Computed values

Crystal  Case  Method  Remark  Classical capture barrier from the configuration-coordinate curves (electron capture at charge 0) [eV]  Marcus capture barrier (electron capture at charge 0) [eV]
m-HfO₂  As atom occupying a Hf lattice site, net spin moment: 1 μB for charge 0, 0 μB for charge -1  HISS  one charge is never the lowest (negative U); such barriers missed their lab check, and real ones can be far lower  1.23  1.76